Computed values

r2SCAN run on Sn2Ge2Si3 (R3m) finished: E_f = 0.11 eV per atom
SevenNet-0 (machine-learned potential) run on ScGaB2O6 (R-3) finished: E_f = -2.61 eV per atom
MACE-MPA-0 (machine-learned potential) run on palladium monosulfide (P63/mmc) finished: E_f = -0.16 eV per atom [experiment: PdS (P42/m): formation enthalpy -75 kJ/mol]
r2SCAN run on Au4AgAl (C2/m) finished: E_f = -0.15 eV per atom